r2SCAN+rVV10 predicts that a surface Ge atom (bonded to 3 Ge, and to O of the adsorbate; 3.3 Å below the adsorbate-free surface's top heavy atom) beside reacted O2 (split into 2 × O (on Ge)) on bare Ge(100) in the p(2×2) buckled-dimer reconstruction (coverage 0.78 per nm²) (remark: other products may be lower) has a min. Ge-Ge bond distance of 2.42 Å, a largest bonded Ge–Ge distance of 2.47 Å and a distance from surface Ge to the bonded O atom of the adsorbate of 1.86 Å.